According to r2SCAN, EuHfS3 (Pnma) has a magnetic moment of 0.00 μ_B/atom.

According to r2SCAN, CaTeO$_{4}$ (I4$_{1}$/a) has a B/G ratio of 2.10, a compressional wave velocity of 5.39 km/s, a shear sound velocity of 2.91 km/s, an average acoustic velocity of 3.25 km/s, a T$_{D}$ of 409 K and a κ$_{min}$ of 1.1 W m⁻¹ K⁻¹.